Task: estimate the HSE06 result for GaAlBAs3 (Pm).
Answer: computed largest eigenvalue gap in the neighborhood of the Fermi level 1.241 eV and computed energy separation between the highest filled and lowest empty states 1.241 eV

Q: What does HSE06 give for a neutral Cd antisite on the La site (CdLa) in La₃CdAlS₇ (P6₃) (24-atom supercell, referenced to the pure elements) (remark: doubtful: it includes the strain energy of another functional's geometry)?
A: The defect formation energy is 6.97 eV.

Q: What does r²SCAN give for Ba₄Mg₃Ag (P4/mmm)?
A: The electronic density of states near the Fermi level (within about 0.4 eV) is 0.917 states/eV per atom.

Q: What does r²SCAN give for a two-dimensional (2D) nanosheet of CoS₂O₆F₂ (P3̄) (1 layer thick)?
A: The harmonic mean of the directional hole effective masses is 5.431 m0 and the maximum atom-resolved spin moment is 2.687 μ_B.

Q: What does BEEF-vdW give for La₂Ir₂Cu(100) (Immm) (6.4 Å thick film) (remark: doubtful)?
A: The electronic density of states near the Fermi level (within about 0.2 eV) is 0.773 states/eV per atom.

Task: estimate the PBEsol result for BaZrO₃(112̄0) (R3̄c) (11.8 Å thick film).
Answer: electron affinity χ 2.47 eV

Q: What does r2SCAN+rVV10+SOC give for Hf₂PbC MAX phase(112̄0) (6.7 Å thick film)?
A: The E_vac − E_F is 3.68 eV.

Task: estimate the SevenNet-l3i5 (machine-learned potential) result for a neutral Al-on-As antisite (next to 2 Al and 2 In) in InAl2As3 (Cmc21) (36-atom cell, from the pure elements).
Answer: defect formation energy 2.22 eV

Q: What does LDA give for a two-dimensional (2D) nanosheet of TaPdNiTe₃ (P2₁/m) (1 layer thick)?
A: The electronic density of states near the Fermi level (within about 0.2 eV) is 0.363 states/eV per atom.

Q: What does r²SCAN give for Cu₃AgCd₂Si₂S₄Te₄ (C2)?
A: The average volume per atom is 24.1 A^3/atom.

Task: estimate the PET-OMAD-S (machine-learned potential) result for Sn2GeSi (Pm).
Answer: lowest zone-centre optic mode frequency (negative when imaginary) 26.53 cm-1

Task: estimate the M08-SO result for Cu₄Cd₂HfSnS₈ (Amm2).
Answer: computed band gap E_g 3.96 eV

Task: estimate the HSE06 result for CuMoO₄(110) (Cmcm) (4.8 Å thick film) (remark: doubtful).
Answer: electron affinity χ 5.61 eV

Task: estimate the HSE06 result for a thin (100)-oriented layer of BaCoSi₂ (ca. 10 Å thick, in the ordered crystal's own setting, outermost Ba sites occupied by La).
Answer: computed band gap E_g 0.00 eV

Q: What does LDA give for YMnSiN (P4/nmm)?
A: The magnetization M is 0.34 μB per atom.

Task: estimate the r²SCAN result for Fe₂Pt₃Ni₃ (Pmmm).
Answer: lattice parameter a 3.642 Å, unit-cell edge length b 3.767 Å and unit-cell parameter c 7.521 Å